Computed values

## ordered Ba$_{0.75}$Sr$_{0.25}$Po (space group Pm$\bar{3}$m)
r²SCAN results
formation energy per atom: -1.84 eV atom⁻¹

## BaSn (space group P4/mmm)
TPSS results
remark: doubtful: it includes the strain energy of another functional's geometry
formation energy per atom: -0.66 eV atom⁻¹

## InAlB$_2$N$_4$ (space group I$\bar{4}$2m)
MACE-MPA-0 (machine-learned potential) results
formation energy per atom: -0.44 eV atom⁻¹

## InGa$_5$AsSb$_5$ (space group P3m1)
HSE results
remark: doubtful: it includes the strain energy of another functional's geometry
formation energy per atom: -0.27 eV atom⁻¹

## Ga$_3$Se$_3$S (space group R$\bar{3}$m)
SevenNet-0 (machine-learned potential) results
formation energy per atom: -0.46 eV atom⁻¹

## C$_8$H$_5$ClN$_4$ (space group P$\bar{1}$)
HSE06+D3(BJ) results
remark: doubtful: it includes the strain energy of another functional's geometry
formation energy per atom: 0.02 eV atom⁻¹

## AlSb (space group Cmcm)
GGA-PBEsol results
formation energy per atom: 0.01 eV atom⁻¹
measured: AlSb (zincblende, F-43m): formation enthalpy -50.4 kJ/mol, or -0.261 eV/atom (298.15 K)

## KAuCdTe$_2$ (space group P2/c)
GGA-PBEsol results
formation energy per atom: -0.47 eV atom⁻¹